Calculated properties

According to rev-vdW-DF2, the band of the Si-O stretch of OH bonded to Si (the higher in wavenumber of 2 such; one mode per cell) at the reacting site before the step O-H* + O-HfCl3* → (O)2HfCl2* + HCl (earlier: HfCl4 binds at O-H and loses Cl as HCl) on amorphous SiO2 with 4.1 OH per nm² (1.5 nm² cell) (remark: one small patch, and a learned potential made the glass) has a mean length of the stretching bonds of 1.603 Å.
According to rev-vdW-DF2, the band of the antisymmetric Co-C stretch of CH bonded to two C and Co (one mode per cell) at the reacting site after the step CoCp(CO)2 → Co(C5H5)(CO)* + CO* on bare (0001)-oriented Ru (1.0 nm² surface cell) (remark: the product may have lower forms) has a mean length of the stretching bonds of 2.081 Å.
According to PBEsol, the band of the O-H stretch of hydrogen-bonded OH bonded to two Hf (the lower in wavenumber of 2 such; one mode per cell) at the reacting site after the step O-HfCl3* + H2O → O-HfCl2(OH)* + HCl (earlier: HfCl4 binds at O-H and loses Cl as HCl) on amorphous HfO2 surface with 6.7 OH groups per nm² (1.2 nm² surface cell) (remark: one small patch, and a learned potential made the glass; the product may have lower forms) has a mean length of the stretching bonds of 1.054 Å.
At the PBEsol level, the band of the symmetric N-H stretch of weakly hydrogen-bonded NH2 bonded to Si (one mode per cell) at the reacting site after the step N-HfCl3* + N2H4 → N-HfCl2(NHNH2)* + HCl (earlier: HfCl4 binds at N-H and loses Cl as HCl) on (0001) surface of β-Si3N4 bearing 6.0 NH2 and 6.0 NH per square nanometer (1.5 nm² surface cell) (remark: the product may have lower forms) shows a mean length of the stretching bonds of 1.022 Å.
According to rev-vdW-DF2, the band of the Si-Cl stretch of Cl bonded to Si (mixed with the Si-Si stretch of Si bonded to three Cl and Si; the higher in wavenumber of 2 such; one mode per cell) at the reacting site after the step O-Si(SiCl3)Cl2* + H2O → O-Si(SiCl3)Cl(OH)* + HCl (earlier: Si2Cl6 binds at O-H and loses Cl as HCl; SiCl3 = trichlorosilyl) on amorphous InGaZnO4 surface with 6.9 OH groups per nm² (1.2 nm² surface cell) (remark: one small patch, and a learned potential made the glass; the product may have lower forms) has a mean length of the stretching bonds of 2.058 Å.
According to r2SCAN+rVV10, the band of the antisymmetric C-H stretch of CH3 bonded to Si (6 modes per cell) at the reacting site after the step O-H* + SiMe3(NMe2) → O-SiMe3* + HNMe2 on OH-terminated Si(111) (one OH per surface Si atom) (1.2 nm² surface cell) (remark: an idealized termination; the product may have lower forms) has a mean length of the stretching bonds of 1.094 Å and a Cartesian force constant between the bond's two atoms (along the bond) of 30.1 eV/Å².